Simulation summary

[PBEsol] rhombohedral C5Nb3TiW (R3m, rhombohedral): density of electronic states g(E) within roughly 0.2 eV on either side of the Fermi level = 0.348 states/eV per atom
[PBE] HfMo3N4 (P-3m1): density of electronic states g(E) within roughly 0.2 eV on either side of the Fermi level = 0.364 states/eV per atom